Computed values

r2SCAN ΔSCF on HSE06 geometries gives a Si atom (bonded to 3 C at 1.94 to 1.96 Å; 0.0 Å from the defect's centre; 0.2 Å into the 4H-SiC from the interface) at a Si dangling bond (backed by three C) (charge -1; 0.2 Å into the 4H-SiC from the interface) in a stack of SiO$_2$/4H-SiC(1$\bar{1}$00) (remark: atoms' shifts narrowly missed their lab check; one small model of the interface; the frozen core made Si's shifts 12% too large in test molecules) a ΔE$_B$(Si 2p) relative to the mean E$_B$ inside the 4H-SiC without the defect of -2.38 eV.

PBEsol ΔSCF on HSE06 geometries gives a Si atom (bonded to 1 O at 1.62 Å, 1 F at 1.66 Å and 2 Si at 2.31 to 2.35 Å; bonded to the added F; 1.1 Å into the Si from the interface) at a regular Si-Si bond with added F (charge +1; 0.9 Å into the Si from the interface) in a stack of Si4O5N2 on Si(001) (remark: atoms' shifts narrowly missed their lab check; one small model of the interface; the frozen core made Si's shifts 12% too large in test molecules) a Si 2p core-level shift relative to the same atom in the defect-free structure of 1.32 eV, a ΔE$_B$^initial(Si 2p) vs. the same atom without the defect of 0.94 eV and a final-state contribution to the Si 2p core-level shift relative to the same atom without the defect of 0.38 eV.

r2SCAN ΔSCF predicts that the Si$_{Al}$–Hf$_{Al}$ center in corundum (Al$_2$O$_3$) (charge -2, atom: Si with 3 O at 1.94 Å and 1 Al at 2.37 Å, part of the defect) (remark: such values missed their lab check; the frozen core may make Si's shifts 10 to 20% too large) has a ΔE$_B$(Si 2p) relative to Si_Al (q = +1) of -5.94 eV, an initial-state term of ΔE$_B$(Si 2p) (reference: Si on the Al site, defect charge +1) of -5.35 eV and a final-state relaxation contribution to the Si 2p BE shift (reference: Si on the Al sublattice at charge +1) of -0.59 eV.

r2SCAN ΔSCF predicts that a Si atom (bonded to 3 O at 1.64 to 1.65 Å and 1 N at 1.67 Å; bonded to the added N; 3.6 Å into the amorphous SiO2 from the electrode's outer plane) at N on O's site (2.1 Å into the amorphous SiO2 from the electrode's outer plane) in a stack of junction of amorphous HfO$_2$ and amorphous SiO$_2$ between TiN(001) slabs with its oxygen content raised by 1.7 atoms per square nanometer (remark: atoms' shifts narrowly missed their lab check; one small model of the interface; the stack has a lower, rebuilt form; the frozen core made Si's shifts 12% too large in test molecules) has a Si 2p core-level shift relative to the same atom in the defect-free structure of -0.91 eV.